Calculated properties

We ran DFT (r2SCAN) on GdAsTe (space group Pnma) and found that its computed band gap is 0.32 eV. When the N(O) defect in 9R-barium metasilicate is calculated with r2SCAN, against HSE06's band edges, the donor transition level below the conduction band minimum is 4.20 eV, the depth of the deepest N level is 1.77 eV and the acceptor transition level relative to the valence band maximum is 1.77 eV. When Ag2CuTaTe4 (space group #111) is calculated with DFT (r2SCAN), the calculated density is 6.51 g/cm³, the energy above the lowest-energy combination of other phases is -6 meV/atom and the atomisation energy per atom is 3.63 eV/atom. We ran DFT (r2SCAN) on Mn4Fe2Ga3 (space group #12) and found that its calculated density is 7.34 g/cm³, its energy above the lowest-energy combination of other phases is 37 meV/atom, its atomisation energy per atom is 3.56 eV/atom and its electronic DOS g(E_F) is 0.44 per eV per atom. We ran DFT (r2SCAN) on K6PdSi2 (space group #166) and found that its E_form is 0.03 eV/atom. When La2Pd2In (space group #127) is calculated with r2SCAN+rVV10, the net magnetic moment μ is 0.00 μB/atom. When KGaSb4 (space group #62) is calculated with hybrid DFT (HSE06), the net magnetic moment μ is 0.00 μB/atom. When niobium phosphide (NbP) (space group #109) is calculated with r2SCAN+rVV10, the E_form is -1.13 eV/atom. When Y3SbTe2 (space group #139) is calculated with r2SCAN+rVV10, the G is 35 GPa and the Young's modulus E is 88 GPa. We ran DFT (r2SCAN) on the (015) surface plane of MoFe2B4 (space group #71) and found that its work function is 4.66 eV. We ran DFT (r2SCAN) on the (11-22) surface plane of ScAgIn (space group #189) and found that its surface energy γ is 1.25 J m⁻². We ran r2SCAN+rVV10 on Rb3K3Zn4Sn3Se13 (space group #160) and found that its volume per atom is 35.6 Å^3/atom. When the (115) surface plane of CrFe4 (space group #69) is calculated with DFT (r2SCAN), the work function is 4.76 eV. When Hf4TiN6 (space group #63) is calculated with DFT (r2SCAN), the calculated density is 10.91 g/cm³, the energy above the lowest-energy combination of other phases is 112 meV/atom, the atomisation energy per atom is 7.14 eV/atom and the electronic DOS g(E_F) is 0.10 per eV per atom. When chalcopyrite copper aluminum diselenide (space group #122) is calculated with hybrid DFT (HSE06), the net magnetic moment μ is 0.00 μB/atom. When Hf2MoIn (space group #225) is calculated with DFT (r2SCAN), the E_form is -0.15 eV/atom. When rhombohedral cadmium metastannate is calculated with hybrid DFT (HSE06), the computed smallest direct gap is 2.87 eV. Experimentally, CdSnO3 (R-3) has a band gap of 3.07 eV (ilmenite). We ran DD-RSH-CAM on silica (SiO2) (space group #122) and found that its computed DD-RSH-CAM direct–fundamental gap difference E_g,dir − E_g is 0.00 eV. When La3Ni6Ga2 (space group #229) is calculated with DFT (r2SCAN), the net magnetic moment μ is 0.00 μB/atom. We ran DFT (r2SCAN) on HfSnO4 (space group #65) and found that its static dielectric constant ε_0 is 16.4. When Zr2Fe3Si (space group #194) is calculated with DFT (r2SCAN), the net magnetic moment μ is 0.74 μB/atom. When silver(II) nitrate (Ag(NO3)2) (space group #15) is calculated with r2SCAN+rVV10, the maximum local magnetic moment is 0.35 μB, the magnetization is 0.00 T and the energy change from FM to the most stable non-FM ordering is -41 meV per magnetic atom. When the (20-1) surface plane of Mn2Fe3 (space group #15) is calculated with DFT (r2SCAN) (remark: on (20−1), N next to Fe and Mn, H to Fe), the r²SCAN barrier height ΔE‡ for dissociating adsorbed NH3 is 0.91 eV, the r²SCAN barrier height E_b for dissociative chemisorption of gaseous NH3 is 0.02 eV and the TS energy for NH3 bond scission calculated with the r2SCAN meta-GGA is 0.019 eV. When BaHf4N6 (space group #63) is calculated with hybrid DFT (HSE06), the computed band gap is 1.25 eV.